Calculated properties

Pt-Au-Sn compound Pt2AuSn6 (P-31m, no. 162), (10-10) face, 17.3 Å thin film; DFT-LDA; work function 4.58 eV
Mg-In-Ga compound Mg6In8Ga (R-3, no. 148), (0001) face, 12.2 Å thin film; DFT (PBEsol); work function 4.01 eV